Crystal	System	Theory	Remark	Electric quadrupole coupling constant C_Q of the O-17 nucleus [MHz]	ηQ
amorphous InGaZnO4 of low density (5.53 g/cm³)	O atom (bonded to 1 Ga and 3 Zn; 3.59 Å from the defect) at an O vacancy holding one H (charge -1; as H on metal; the missing O was bonded to 1 Ga and 2 Zn; nearest metals Zn at 1.8 Å, Zn at 2.5 Å, Ga at 2.7 Å, Zn at 3.4 Å and Ga at 3.8 Å)	DFT-r2SCAN	such values missed their lab check; a learned potential made the glass; metals trap two of the electrons, and in HSE06 such forms are almost never as stable as charge +1	1.83	0.85